DFT results

According to DFT (LDA), Fe3N4 in Fd-3m, No. 227 has a net magnetic moment of 0.40 μB per atom.
At the DFT (PBE) level, ZnV2O4 in I41/amd shows a net magnetic moment of 0.00 μB per atom.
At the DFT (PBE) level, thortveitite-type Cu2P2O7 shows a net magnetic moment of 0.17 μB per atom.
According to DFT (PBEsol), CoFe in Cmmm, No. 65 (-1% biaxial strain in the (001) plane) has a net magnetic moment of 2.16 μB per atom. Measurements on unstrained CoFe (ordered CsCl type, Pm-3m) find a saturation moment per atom of 2.5 μB (298 K, atomically ordered, approximate value).
According to PBE0, BiMn2VO7 in Cm (+2% biaxial strain in the (001) plane) has a net magnetic moment of 0.73 μB per atom.
At the DFT (LDA) level, MnNiP in P-62m, No. 189 (+2.4% biaxial strain in the (10-10) plane, other dimensions held) shows a net magnetic moment of 0.82 μB per atom.
At the DFT (PBE) level, FeSe in R-3m, No. 166 (on the lattice of MnSe) shows a net magnetic moment of 0.00 μB per atom.
According to rev-vdW-DF2, PbReSe4 in P3m1 (at 0.5 GPa) has a net magnetic moment of 0.11 μB per atom.